{"formula": "thermal ABC-type ALD of CoSi2 (A = Co2(CO)8, B = Si2Cl6, C = H2) on Si-terminated CoSi2(111)", "case": "doses: 10 Pa for 2 s then 100 Pa for 10 s then 100 Pa for 10 s, with 5 s purges", "xc": "a mean-field microkinetic model on optB88-vdW//rev-vdW-DF2 (worse than guessing on published processes)", "remark": "this model missed its lab check; growth from the precursor alone may be false; the model has no sink for the precursor's carbon, so any that stays limits growth; self-limited growth, off the film's composition", "net growth per cycle (GPC) of Co at 300 °C [atoms/nm²]": 0.53, "net growth per cycle (GPC) of Si at 300 °C [atoms/nm²]": 0.20}